Calculated properties

When V2WRu [Fm-3m] (at 3 GPa) is calculated with SG4, the volume is 13.5 Å^3/atom. When Zn₂BePbS₄ [P3m1] is calculated with DFT (LDA), the enthalpy of formation is -0.74 eV/atom. We ran rev-vdW-DF2 on ordered CaSn₂Se₀.₅S₂.₅ [Cmmm] (remark: doubtful: the cell and its end members may not have kept one structure) and found that its excess enthalpy over a mechanical mixture of I4/mmm CaSn₂S₃ and I4/mmm CaSn₂Se₃ is 10.26 meV per atom. We ran DFT (r2SCAN) on BiAuSr₂O₆ [C2/m] (+0.8% biaxial strain in the (010) plane) and found that its distance from Bi to its farthest first-shell neighbor is 2.160 angstrom and its perpendicular strain ε_⊥ along the (010) normal is -0.749 %. When Ag4Al3 [Immm] is calculated with PET-MAD-S 1.6 (machine-learned potential), the volume is 16.4 Å^3/atom. When zirconium silicate (ZrSiO₄) [F-43m] (on the lattice of TiSiO4) is calculated with r²SCANh, the calculated smallest valence-to-conduction band gap at the same k-point is 6.307 eV. When ordered HgSe₀.₁₂₅Te₀.₈₇₅ [P-4m2] is calculated with BLYP+D3(BJ), the volume is 33.5 Å^3/atom. We ran DFT (r2SCAN) on GeSnO₃ [R-3] (on the lattice of CdSnO3) and found that its mean NN distance is 2.028 angstrom and its mean bond length between the Ge site and its 6 nearest neighbours is 2.437 angstrom.